Computed values

Within r2SCAN, Ti2WRh9 in R3m is found to have a density of states at the Fermi level of 0.63 per eV per atom.